{"formula": "zinc-blende GaAs", "sg": "F-43m", "case": "B on Ga's site next to a vacancy of Ga, charge 0, spin 3/2, about Cs symmetry, nucleus: As with 1 B at 2.16 Å and 3 Ga at 2.49 Å, 3.47 Å from the atom with the most spin", "xc": "HSE06 hybrid DFT", "remark": "the ground state is unsure; the isotropic part lacks core polarization; in a test radical the isotropic part was over 25% off the all-electron value", "principal ⁷⁵As hyperfine value (smallest in size) [MHz]": 18.2, "principal ⁷⁵As hyperfine value (middle in size) [MHz]": 19.2, "principal ⁷⁵As hyperfine value (largest in size) [MHz]": 35.4}